First-principles data

We ran rev-vdW-DF2 on r2SCAN+rVV10 geometries on the reaction Si-CH3 + H2 → Si-H + CH4 of one molecule with one Si-CH3 bond in organosilicate glass (SiCOH) with CH3/Si = 2/3 (Si27C18O45H54 model) (bond with min. ETS among those tested) (remark: barely checked against measurements; the glass is a bond-switching model; probably about 0.2 eV too low, to judge by coupled cluster on molecules) and found that its Ea (from the molecule's lowest state next to the bond) is 2.81 eV.
When the etch step (*Si)2(*SiH)SiH + HCl(g) → (*Si)2(*SiH)SiCl + H2(g) (HCl replacing H) on Si(100)-(2×1), with one H on each dimer atom (1.18 nm² cell) is calculated with ωB97M-V//r2SCAN+rVV10 (remark: r2SCAN+rVV10 missed its lab check on barriers), the Ea from the adsorbed state is 1.37 eV, the transition-state energy relative to the separated reactants is 1.18 eV, the reverse reaction barrier with the products still adsorbed is 2.04 eV and the highest overall barrier between any state and a later state, with the desorption step counted is 1.37 eV.
We ran r2SCAN+rVV10 on the reaction O-H* + Si(nPr)(OMe)3 → O-Si(nPr)(OMe)2* + MeOH (Si(nPr)(OMe)3 = trimethoxy(propyl)silane) on methylated amorphous SiO2 with 2.8 Si-CH3/nm² and 1.4 OH/nm² (model of SiOCH) (cell footprint 1.45 nm²) (remark: this method missed its lab check on barriers; one patch of a glass that a learned potential made; the saddle covers only part of the step; the slab may have a lower form) and found that its activation barrier relative to the adsorbed state is 1.19 eV and its transition-state energy relative to the separated reactants is 0.19 eV.
When the reaction Mo(NMe2)4 → Mo(NMe2)3* + NMe2* (with further changes of bonds; Mo(NMe2)4 = tetrakis(dimethylamido)molybdenum) on native oxide of Co metal (wurtzite CoO(0001) model, 5.7 bridging OH groups per nm²) (cell footprint 1.40 nm²) is calculated with r2SCAN+rVV10 (remark: this method missed its lab check on barriers; an electron probably moves on adsorption; includes a rearrangement of the surface), the activation barrier relative to the adsorbed state is 0.77 eV.
When the reaction OMe* + H* → MeOH (ligand's removal by adsorbed hydrogen; following MeOH → OMe* + H*) on clean (0001) surface of Ru (cell cross-section 1.01 nm² parallel to the surface) is calculated with r2SCAN+rVV10 (remark: not checked against measurements), the Ea is 1.56 eV, the reverse activation barrier measured from the adsorbed final state is 0.81 eV and the energetic span δE, max(Ej − Ei) with state j after state i, desorption included is 1.65 eV.
We ran r2SCAN+rVV10 on the etch step (*N)2(*NH)Si(OH) + H2O(g) → (*N)2Si(OH)2···*NH2 (H2O adding across the Si-N back bond (to *NH), with a neighbouring group of the surface as the proton's relay) on β-phase Si3N4 (0001) surface functionalized with NH2 at 6.0 groups/nm² and NH at 6.0 groups/nm² (computational cell spanning 1.50 nm² in the surface plane) (remark: this method missed its lab check on barriers) and found that its Ea (from the adsorbed state) is 2.03 eV, its transition-state energy relative to the separated reactants is 1.46 eV and its energy barrier for the reverse reaction is 0.50 eV.
We ran RPBE//r2SCAN+rVV10 on the reaction SiMe3(OMe) → SiMe3* + OMe* (SiMe3(OMe) = methoxytrimethylsilane) on Mo(110) (clean surface) (cell footprint 1.12 nm²) (remark: r2SCAN+rVV10 missed its lab check on barriers) and found that its activation barrier relative to the adsorbed state is 0.78 eV and its transition-state energy relative to the separated reactants is 1.18 eV.
When the reaction [C2H3O2]* + MoO2Br2 → Br* + [C2H3O2]MoO2Br* at a full inhibitor layer of acetic acid (bound by AcOH → C2H3O2* + ½ H2; 5.6 per nm²) on bare TiN(100) surface (cell footprint 1.78 nm²) is calculated with optB88-vdW//r2SCAN+rVV10 (remark: not checked against measurements; from a constrained structure, not a true saddle; the adsorbed precursor is ionized, so this holds only at about one per cell; the constraint may raise the top), the activation barrier relative to the adsorbed state is 1.38 eV.
We ran HSE06-D3(BJ)//r2SCAN+rVV10 on the reaction O-Mg(C5H5)* + H2O → O-Mg(OH)* + CpH (co-reactant's ligand exchange; following O-H* + MgCp2 → O-Mg(C5H5)* + CpH; the grafted Mg is bonded to one O and one OH of the surface) on amorphous InGaZnO4 with 6.9 OH per nm² (1.16 nm² cell) (remark: r2SCAN+rVV10 missed its lab check on barriers; one patch of a glass that a learned potential made) and found that its Ea from the adsorbed state is 0.75 eV, its transition-state energy relative to the separated reactants is -0.16 eV, its reverse activation barrier measured from the adsorbed final state is 0.27 eV and its energetic span δE, max(Ej − Ei) with state j after state i, desorption included is 1.30 eV.
We ran rev-vdW-DF2//r2SCAN+rVV10 on the etch step *NbCl2 + *Cl → NbCl3(g) (the Nb is an adatom, and takes Cl from the terrace) on Nb(110) with 0.8×10¹⁴ cm⁻² Cl adsorbed on the terrace (simulation cell with a 1.23 nm² cross-section parallel to the surface) (remark: not checked against measurements; a higher saddle may lie on the way; the saddle may be that of another motion) and found that its Ea is 0.55 eV and its reverse reaction barrier with the products still adsorbed is 0.03 eV.
We ran RPBE//r2SCAN+rVV10 on the reaction AcOH → OAc* + H* (by O-H scission; AcOH = acetic acid) on Cu(111) (clean surface) (cell footprint 0.88 nm²) (remark: r2SCAN+rVV10 missed its lab check on barriers) and found that its activation barrier relative to the adsorbed state is 0.83 eV and its transition-state energy relative to the separated reactants is 0.96 eV.
We ran rev-vdW-DF2//r2SCAN+rVV10 on the reaction PH2(tBu) → PH(tBu)* + H* (PH2(tBu) = (tert-butyl)phosphine) on a-HfO2 with a surface OH coverage of 6.7 per nm² (cell footprint 1.19 nm²) (remark: r2SCAN+rVV10 missed its lab check on barriers; from a constrained structure, not a true saddle; one patch of a glass that a learned potential made) and found that its activation barrier relative to the adsorbed state is 1.92 eV and its transition-state energy relative to the separated reactants is 1.04 eV.
We ran HSE06-D3(BJ)//r2SCAN+rVV10 on the reaction Ru(tmm)(CO)3 → Ru(tmm)(CO)2* + CO (Ru(tmm)(CO)3 = tricarbonyl(trimethylenemethane)ruthenium) on Cu2O(100) with a bridging OH density of 5.6 nm⁻², as a model of the native oxide on Cu (cell footprint 1.43 nm²) (remark: r2SCAN+rVV10 missed its lab check on barriers; the saddle may be that of another motion) and found that its activation barrier relative to the adsorbed state is 1.83 eV and its transition-state energy relative to the separated reactants is 1.02 eV.
We ran rev-vdW-DF2//r2SCAN+rVV10 on the etch step CCl4(g) → CCl3 (on 2 Re) + Cl (on 3 Re), where the CCl3 is held only through its Cl, with no bond from its C to the surface (CCl4 breaking its C-Cl bond) on clean Re(0001) slab (simulation cell with a 1.05 nm² cross-section parallel to the surface) (remark: not checked against measurements) and found that its Ea from the adsorbed state is 0.04 eV, its transition-state energy relative to the separated reactants is -1.22 eV and its overall barrier (largest rise from any state to a later one) is 0.04 eV.
When the reaction SiH3(g) + H* → SiH4(g) (abstraction by a radical) at a surface Ge atom next to Ge on Si(001)-2x1:H (cell cross-section 2.36 nm² parallel to the surface) is calculated with rev-vdW-DF2//r2SCAN+rVV10 (remark: r2SCAN+rVV10 missed its lab check on barriers), the Ea from the adsorbed state is 0.12 eV, the transition-state energy relative to the separated reactants is -0.09 eV, the reverse activation barrier measured from the adsorbed final state is 0.99 eV and the energetic span δE, max(Ej − Ei) with state j after state i, desorption included is 0.22 eV.
When the reaction aniline → C6H6N* + H* (by C-H scission) on bare WC(0001), ending in W (cell footprint 0.88 nm²) is calculated with r2SCAN+rVV10 (remark: this method missed its lab check on barriers), the activation barrier relative to the adsorbed state is 1.21 eV and the transition-state energy relative to the separated reactants is -2.10 eV.
When the reaction O-H* + MoCp2H2 → O-MoH(C5H5)2* + H2 (MoCp2H2 = bis(cyclopentadienyl)dihydridomolybdenum) on hydroxylated m-ZrO2(-111) surface (4.5 bridging OH/nm²) (cell footprint 1.33 nm²) is calculated with ωB97M-V//r2SCAN+rVV10 (remark: r2SCAN+rVV10 missed its lab check on barriers; includes a rearrangement of the surface), the activation barrier relative to the adsorbed state is 2.21 eV.
When the reaction F* + HfCl4 → Cl* + HfFCl3 on amorphous Al2O3 with 7.2 F per nm² (1.11 nm² cell) is calculated with ωB97M-V//r2SCAN+rVV10 (remark: r2SCAN+rVV10 missed its lab check on barriers; a higher saddle may lie on the way; a lower path may exist; includes a rearrangement of the surface; one patch of a glass that a learned potential made; other bonds change too; the saddle may be that of another motion; the slab has a lower form), the activation barrier relative to the adsorbed state is 0.95 eV.
We ran RPBE//r2SCAN+rVV10 on the reaction SiH4(g) + H* → SiH3* + H2(g) (exchange with a surface group; the molecule's H atom bonds to the surface group's H atom, and the rest of the molecule stays on the surface) at a surface N atom on H-covered GaN(000-1) (H on three top atoms in four, 1.05 nm² cell) (remark: not checked against measurements) and found that its Ea from the adsorbed state is 0.84 eV, its transition-state energy relative to the separated reactants is 1.07 eV, its reverse activation barrier measured from the adsorbed final state is 0.85 eV and its energetic span δE, max(Ej − Ei) with state j after state i, desorption included is 1.07 eV.
We ran r2SCAN+rVV10 on the etch step (*Ge)3GeH + HF(g) + H2O(g) → (*Ge)2GeHF + *GeH + H2O(g) (HF breaking the Ge-Ge back bond, with H2O as the proton's relay) on H-terminated Ge(111) (one H per surface Ge atom) (computational cell spanning 1.25 nm² in the surface plane) (remark: this method missed its lab check on barriers) and found that its Ea (from the adsorbed state) is 2.29 eV, its transition-state energy relative to the separated reactants is 1.57 eV and its E(TS) − E(adsorbed products) is 1.32 eV.
When the reaction O-H* + MoOF4 → O-MoOF3* + HF on amorphous TiO2 with 4.1 OH per nm² (1.46 nm² cell) is calculated with HSE06-D3(BJ)//r2SCAN+rVV10 (remark: r2SCAN+rVV10 missed its lab check on barriers; one patch of a glass that a learned potential made), the activation barrier relative to the adsorbed state is 0.59 eV and the transition-state energy relative to the separated reactants is -0.79 eV.
We ran RPBE//r2SCAN+rVV10 on the reaction H* + H* → H2(g) (recombinative desorption) at neighbouring atoms of two dimers in one row (Ge-H and Ge-H) on otherwise clean Si0.75Ge0.25(001)-2×1, strained to the lattice of Si (−1.0%) (2.36 nm² cell) (remark: r2SCAN+rVV10 missed its lab check on barriers; one random arrangement of the alloy) and found that its Ea is 1.24 eV and its reverse activation barrier measured from the adsorbed final state is 0.71 eV.
We ran r2SCAN+rVV10 on the reaction Ru(tmm)(CO)3 → Ru(tmm)(CO)2* + CO* (Ru(tmm)(CO)3 = tricarbonyl(trimethylenemethane)ruthenium) on Co(0001) (clean surface) (cell footprint 0.84 nm²) (remark: this method missed its lab check on barriers; the adsorbed molecule has a nearly broken bond) and found that its activation barrier relative to the adsorbed state is 0.34 eV.
We ran r2SCAN+rVV10 on the reaction C3H9Si* + H2 → C3H10Si + H* at a full inhibitor layer of (dimethylamino)trimethylsilane (bound by SiMe3(NMe2) + H* → SiC3H9* + C2H7N; 2.7 per nm²) on a-WO3 with 4.1 OH/nm² (W native oxide model) (cell footprint 1.46 nm²) (remark: this method missed its lab check on layers' densities and losses; a higher saddle may lie on the way; one patch of a glass that a learned potential made) and found that its activation barrier relative to the adsorbed state is 2.31 eV and its transition-state energy relative to the separated reactants is 2.24 eV.